First-principles data

* Y4Te3Se3S [C2]: DFT-PBEsol (remark: doubtful) hole conductivity effective mass (directional harmonic mean) 0.590 m_e